InAs/In0.25Al0.75As0.4375Sb0.5625 on InP(001)
functional: HSE06 with spin–orbit coupling
conduction band offset (In0.25Al0.75As0.4375Sb0.5625 relative to InAs): 1.14 eV
valence band offset (InAs relative to In0.25Al0.75As0.4375Sb0.5625): -0.105 eV
calculated band gap of InAs: 0.319 eV
calculated band gap of In0.25Al0.75As0.4375Sb0.5625: 1.35 eV